Within TASK on r²SCAN geometries, Si (Fd-3m) with N on 3.12% of the Si sites (1.5×10²¹ cm⁻³) (periodic array of neutral dopants, at the undoped r2SCAN lattice, site symmetry 3m, no spin-orbit coupling) (remark: not checked against measurements; another form is close in energy, and other methods may prefer it) is found to have a magnetic moment per dopant of 1 μB, a magnetic moment on N of 0.06 μB and a magnetic moment on N's neighbors of 0.27 μB.
Within HSE06 on r²SCAN geometries, GaN (P63mc) at a doping level of 1.2×10²¹ cm⁻³ (2.78% substitution of Ga by Zn) (without spin-orbit coupling, periodic arrangement of neutral dopant atoms, undoped bulk r2SCAN cell dimensions) (remark: not checked against measurements; its carriers are neither clearly free nor bound) is found to have a magnetic moment per dopant of 1 μB, a magnetic moment on Zn of 0.04 μB and a magnetic moment on Zn's neighbors of 0.41 μB.
Within r²SCAN, ZnO (P63mc) at a doping level of 1.2×10²¹ cm⁻³ (2.78% substitution of Zn by Nb) (periodic array of neutral dopants, at the undoped r2SCAN lattice, site symmetry m, no spin-orbit coupling) (remark: not checked against measurements; another form is close in energy, and other methods may prefer it; dopant states pin the Fermi level, so the carrier count is an estimate) is found to have a magnetic moment per dopant of 1.74 μB, a magnetic moment on Nb of 1.30 μB and a magnetic moment on Nb's neighbors of 0.08 μB.
C2/m β-Ga2O3 with 4.17% Nb-for-Ga substitution (1.6×10²¹ dopants per cm³) (neutral dopants periodically arranged on C_s sites with 6-fold oxygen coordination, undoped lattice constants from r2SCAN, SOC omitted) was studied in TASK on r²SCAN geometries (remark: not checked against measurements; dopant states pin the Fermi level, so the carrier count is an estimate), where its magnetic moment per dopant equals 1.84 μB, its magnetic moment on Nb equals 1.47 μB and its magnetic moment on Nb's neighbors equals -0.08 μB.
Within r²SCAN, InGaZnO4 (R3m) with Ti on 11.1% of the Zn sites (1.4×10²¹ cm⁻³) (crystal with Ga and Zn in separate layers, periodic array of neutral dopants, at the undoped r2SCAN lattice, site symmetry m) (remark: not checked against measurements) is found to have a magnetic moment per dopant of 0.81 μB.
crystalline InGaZnO4 (R3m) at a substitutional Nb doping level of 3.1×10²¹/cm³ (Zn-site fraction 25%) (Ga and Zn on separate crystal planes, periodically arranged neutral dopants, cell fixed to the undoped r2SCAN one, spin-orbit interaction omitted) was studied in TASK on r²SCAN geometries (remark: not checked against measurements), where its magnetic moment per dopant equals 2.05 μB, its magnetic moment on Nb equals 1.59 μB and its magnetic moment on Nb's neighbors equals -0.03 μB.
Within r²SCAN, 3C-SiC (F-43m) with B on 1.56% of the C sites (7.6×10²⁰ cm⁻³) (periodic array of neutral dopants, at the undoped r2SCAN lattice, no spin-orbit coupling) (remark: not checked against measurements; its carriers are neither clearly free nor bound) is found to have a magnetic moment per dopant of 0.85 μB, a magnetic moment on B of 0.12 μB and a magnetic moment on B's neighbors of 0.08 μB.
Within LAK on r²SCAN geometries, 4H-SiC (P63mc) with a substitutional N concentration of 1.3×10²¹/cm³ (2.78% of Si lattice sites) (ordered array of neutral impurities on quasi-cubic (k) sites, 4 nearest-neighbor C, pure host's r2SCAN lattice, local symmetry C_1h, spin-orbit coupling neglected) (remark: not checked against measurements; another form is close in energy, and other methods may prefer it) is found to have a magnetic moment per dopant of 1 μB, a magnetic moment on N of 0.24 μB and a magnetic moment on N's neighbors of 0.27 μB.